Calculated properties

Q: What does r2SCAN+rVV10 give for BaSrCdBiAs in Cmc21?
A: The m_e*[010] is 0.11 m_e, the c-axis electron effective mass is 0.12 m_e and the electron effective mass along the a axis is 0.16 m_e.

Task: estimate the r2SCAN+rVV10 result for Tl2BaUCl8 in Pmmm.
Answer: electron effective mass along the a axis 16 m_e

Task: estimate the r2SCAN result for RhNpRuO6 in P-31c.
Answer: effective mass of conduction electrons within the a–b plane 8.3 m_e and c-axis electron effective mass 3.5 m_e

Task: estimate the r2SCAN+rVV10 result for ScPSe2S2 in P-1.
Answer: electron effective mass along a direction 11° from [100] 0.67 m_e, effective electron mass at 12° to the b* axis 0.90 m_e and m_e* at 9° from the ab-plane normal 5.7 m_e

Q: What does r2SCAN+U+rVV10 give for Sr2MnBr6 in P21/c?
A: The m_e*[010] is 2.8 m_e, the electron effective mass along the a axis is 3.8 m_e and the effective electron mass along c* is 26 m_e.

Q: What does r2SCAN give for Ga3AlP4 in I-42m?
A: The effective mass of conduction electrons within the a–b plane is 0.44 m_e and the c-axis electron effective mass is 0.37 m_e.

Task: estimate the r2SCAN+rVV10 result for Na2PrErSe4 in P2/m.
Answer: m_e*[010] 0.42 m_e, CB effective mass m_e* at 3° from the a* direction 0.49 m_e and electron m* at 3° relative to the c axis 0.75 m_e

Task: estimate the r2SCAN+rVV10 result for Pb2LaUS6 in R3.
Answer: effective mass of conduction electrons within the a–b plane 12 m_e and c-axis electron effective mass 11 m_e

Task: estimate the r2SCAN+U result for MnTiTeO6 in P-31c.
Answer: effective mass of conduction electrons within the a–b plane 0.85 m_e and c-axis electron effective mass 5.8 m_e

Task: estimate the r2SCAN result for FrNb(AsO4)2 in C2/m.
Answer: m_e*[010] 0.68 m_e and electron effective mass along the a axis 1.1 m_e

Q: What does r2SCAN+U give for PbMgNiF6 in P-31c?
A: The effective mass of conduction electrons within the a–b plane is 7.7 m_e and the c-axis electron effective mass is 18 m_e.

Task: estimate the r2SCAN+rVV10 result for Cs2GeCl4 in I4/mmm.
Answer: effective mass of conduction electrons within the a–b plane 0.23 m_e and c-axis electron effective mass 8.3 m_e

Task: estimate the r2SCAN result for MgCd2O3 in Cmc21.
Answer: electron effective mass along the a axis 0.24 m_e, m_e*[010] 0.24 m_e and c-axis electron effective mass 0.26 m_e

Task: estimate the r2SCAN result for Ca2CmTaO6 in Pc.
Answer: m_e*[010] 2.0 m_e, CB effective mass m_e* at 15° from the a* direction 2.3 m_e and electron m* at 15° relative to the c axis 4.7 m_e

Q: What does r2SCAN+rVV10 give for CsRb4CuP2 in P63/mmc?
A: The effective mass of conduction electrons within the a–b plane is 0.37 m_e and the c-axis electron effective mass is 0.23 m_e.

Q: What does r2SCAN+U+rVV10 give for CoAsO4 in C2/m?
A: The electron m* at 3° relative to the c axis is 0.71 m_e, the m_e*[010] is 1.3 m_e and the CB effective mass m_e* at 3° from the a* direction is 5.4 m_e.